DFT results

compound & space group & system & functional & remark & result \\
\hline
SiCH3* + H* → CH4* + Si* on the Si-terminated IrSi(011) surface (b < a < c) & - & - & RPBE//rev-vdW-DF2 & - & activation barrier from reactants adsorbed at infinite separation 1.95 eV \\
amorphous InGaZnO4 (cooled at 270 K/ps) & - & Zn atom (bonded to 4 O; to 5 O without the defect; 1.88 Å from the defect) at an O vacancy (charge 0; the missing O was bonded to 2 In and 2 Zn; nearest metals Zn at 1.5 Å, Zn at 1.9 Å, In at 1.9 Å, In at 2.4 Å and Ga at 3.5 Å) & DFT-r2SCAN & not checked against measurements; a learned potential made the glass; with the core hole its sign may differ & Zn 1s binding energy shift in the initial-state approximation, relative to the Zn mean in the pristine film 0.64 eV; initial-state contribution to the Zn 1s binding energy shift, referenced to the same atom with no defect present 0.58 eV \\
cubic BP & #216 & 90° Shockley partial dislocation, Burgers vector 1/6⟨112⟩, line along ⟨110⟩, glide plane (111), core structure: glide set, with the single-period reconstruction, dipole array with cores 16 Å apart & DFT-r2SCAN & not checked against measurements & lower bound of the signed atomic volume change (Voronoi, vs. bulk) at the phosphorus core -6.4 %; max[(V_Voronoi − V_bulk)/V_bulk] over atoms at the P core 10.6 % \\
α-cristobalite SiO2(101) slab with 4.9 Si-bound CH3 per nm² of surface & - & surface O atom (bonded to 2 Si; 2.4 Å below the surface's top heavy atom; one of 8 alike) & r²SCAN+rVV10 & - & minimum O–Si bond length 1.62 Å; O-Si bond length (max) 1.63 Å \\
the 180° domain wall on (11-20) in wurtzite MgSe & - & the armchair inversion boundary, at -3% biaxial strain across the polar axis & r²SCAN+rVV10 & not checked against measurements & domain wall formation energy per unit area 126.7 mJ/m²; energy barrier for domain-wall motion by one step, per unit area 129.9 mJ/m²; polarization change across the domain wall 112.4 μC cm⁻² \\
CH4 on the fluorinated rutile TiO2(110) surface carrying 5.2 terminal and 5.2 bridging F atoms per nm² & - & associative (non-dissociative) adsorption at 0.87 nm⁻² & r²SCAN+rVV10 & the surface is metastable, as it has a lower form & slab deformation energy 0.00 eV; deformation energy of the adsorbate 0.00 eV; interaction term of the adsorption energy, with adsorbate and surface in their deformed geometries -0.13 eV; nonlocal dispersion contribution to the adsorption energy -0.09 eV; adsorption ΔZPE 0.03 eV; top harmonic vibrational wavenumber of the adsorbate 3147 cm-1 \\
BHOC(CH3)(CHC(CH3)(O)) adsorbed on the Co(0001) surface & - & - & rev-vdW-DF2 & - & adsorbate net charge from Bader charge analysis -0.84 e; adsorption-induced work function change at a coverage of one adsorbate per 0.85 nm² -0.87 eV; top harmonic vibrational frequency of the adsorbed species 3020 cm-1 \\
hexagonal VSi2 & #180 & hop of a host V atom into an adjacent V vacancy, hop length 3.09 Å, hop vector (0.5, 0, -0.33) in units of the lattice vectors a, b, c & PBEsol + a wind-force scattering model & the same calculation in r2SCAN missed its lab check; rough, as the atom's moment jumps along the path; not relaxed in its magnetic state; its sign is often wrong in transition metals & wind effective valence times resistivity, K, with the current parallel to the atomic jump (negative sign for a wind force along the electron flow) -121 μΩ cm \\
gaseous InMeF2 & - & name: difluoro(methyl)indium & ωB97X-D3(BJ) & - & interatomic distance d(In-C) 2.109 Å; centre-to-ligand In–F distance 1.945 Å; C–In–F angle 127 deg; ∠F–In–F 107 deg \\
GaHCl2 → GaHCl + Cl (gas phase) & - & - & B2GP-PLYP-D3(BJ)//ωB97X-D3(BJ) & not checked against measurements & bond dissociation energy D_0 4.31 eV \\
amorphous HfO2 film surface with an areal OH density of 6.7/nm² & - & reaction O-H* + Hf(NMe2)4 → O-Hf(NMe2)3* + HNMe2 (Hf(NMe2)4 = tetrakis(dimethylamido)hafnium) at a full inhibitor layer of 3-hexyne (bound by hexyne + H* → C6H11*; 2.5 per nm²), less one molecule per cell,, in-plane cell area 1.19 nm² & HSE06-D3(BJ)//r²SCAN+rVV10 & not checked against measurements; one patch of a glass that a learned potential made & apparent barrier (transition state vs. separated reactants) -0.82 eV; activation barrier relative to the adsorbed state 0.34 eV; change in transition-state energy due to the inhibitor (inhibited − uninhibited, most favorable site on each) 1.23 eV; ΔE, separated reactants → adsorbed products -1.83 eV; ΔE, separated reactants → separated products -1.51 eV \\
α-Al2O3 & R-3c & In on Al's site, neutral, averaged over directions & PBEsol (partly with r²SCAN force constants) + T-matrix and Boltzmann transport & the same calculation in r2SCAN missed its lab check & κL at 300 K with 1 × 10¹⁷ defects/cm³ 36.4 W/mK; lattice thermal conductivity κL (300 K, 1e18 defects/cm³) 36.2 W/mK; κph (T = 300 K, n_def = 1 × 10¹⁹ cm⁻³) 34.6 W/mK; lattice thermal conductivity κL (300 K, 1e20 defects/cm³) 27.2 W/mK; phononic thermal conductivity at 300 K with 1 × 10²¹ defects per cubic centimetre 13.8 W/mK \\
Σ3 (22-1)/(001)[1-10] asymmetric tilt interface of CsCl-structured IrAl & - & - & DFT-r2SCAN & not checked against measurements & γGB 1.047 J/m²; Vxs/A 0.41 Å \\
near-interface Si vacancy in SiO2/Si0.75Ge0.25(001) with the Si0.75Ge0.25 strained to match Si & - & at a depth of 3.3 Å in the Si0.75Ge0.25 from interface 2, with 1 Ge + 3 Si as nearest neighbors & DFT-HSE06 & one site in one model; one charge is only metastable; the defect moves or rebonds away from this site; a nearby site is lower; a lower state of another sort isn't counted; this method missed its lab check & 0/-1 trap level above the Si0.75Ge0.25 valence band edge -0.05 eV; EC − Et (0/-1, Si0.75Ge0.25) 0.96 eV; (0/-1) charge transition level above the a-SiO2 VBM 4.35 eV; EC − Et (0/-1, a-SiO2) 3.12 eV \\
reactant complex of the gas-phase reaction Ru(C2H5)Cp(CO) + Si(OH)(CH3)(OSiH3)2 → RuH(OSi(CH3)(OSiH3)2)(C2H5)Cp(CO) & - & singlet; second reactant: a molecular model of a silanol beside a methyl; surface modeled: a low-k organosilicate & r²SCAN-D4//ωB97X-D3(BJ) & not checked against measurements & enthalpy at 298 K with respect to the infinitely separated reactants -44.8 kJ/mol \\
breaking of the Si-O bond in a cluster model of SiO2, Si(OSiH3)2F-OSiH3, on reaction with NH3 in the aqueous phase & - & 3 added explicit waters, c(etchant) = 1 mol/L, along the associative path & r²SCAN-D4/SMD//B3LYP-D4 & this method missed its lab check; the vibrations don't confirm a saddle & relative Gibbs energy of TS4 (Si-O bond breaking, 25 °C, separated reactants set to zero) 67.0 kJ/mol \\